DFT results

| Crystal | Space group | System | Theory | Remark | Result |
|---|---|---|---|---|---|
| NaBe4As3 | P4/mmm | neutral H interstitial, 64-atom cell | AM05 | - | total spin magnetic moment of the cell 0.980 μB |
| In2Al6AsSb7 | P3m1 | Sn substituting for Sb (site 6 of 7), 1 in 28 | r2SCAN+rVV10 | doubtful: the moment doesn't fit the electron count, so bands are partly filled on this k-mesh | total spin magnetic moment of the cell 0.556 μB; maximum local spin moment 0.057 μB |
| PdSnF6 (palladium tin fluoride) | P-31c | substitutional Cr impurity at the Pd site, 1 in 6 | optB88-vdW | doubtful: the cells may be in different spin or electronic states, so their differences needn't come from the stated change | total spin magnetic moment of the cell 3.02 μB |
| Zr-Pt-Au compound Zr2PtAu3 | P4mm | substitutional Mo impurity at the Zr site (next to 6 Au and 4 Pt), 1 in 8 | r2SCAN meta-GGA | doubtful | total spin magnetic moment of the cell 2.057 μB |
| L12 Ni3Fe | - | substitutional Bi impurity at the Ni site, 1 in 24 | OFR2 | doubtful | total spin magnetic moment of the cell 37.58 μB |
| Na2PdSe2 | Cmc21 | Cl substituting for Se (site 2 of 2), 8.33% Cl | r2SCAN meta-GGA | - | total spin magnetic moment of the cell 1 μB; maximum local spin moment 0.254 μB |
| Cs-K-Mg-Pb compound CsKMgPb | P2_1/m | substitutional Li impurity at the Mg site, 1 in 8 | DFT (PBEsol) | doubtful: the moment doesn't fit the electron count, so bands are partly filled on this k-mesh | total spin magnetic moment of the cell 0.759 μB; maximum local spin moment 0.086 μB |
| RbAlS2 | Ama2 | neutral S-on-Al antisite, 48-atom cell | r2SCAN meta-GGA | - | total spin magnetic moment of the cell 1 μB; maximum local spin moment 0.262 μB |